First-principles data

According to r2SCAN, the (100) surface of Mg6SiO8 (Fm-3m) (ending in Mg2SiO4 over O, from the bulk band edges) has an electron affinity (EA) of 0.39 eV.
At the r2SCAN level, the YScN₂(100) surface (P4/mmm, No. 123) (half a plane of YN termination above ScN, from the bulk band edges) shows an electron affinity (EA) of 2.40 eV.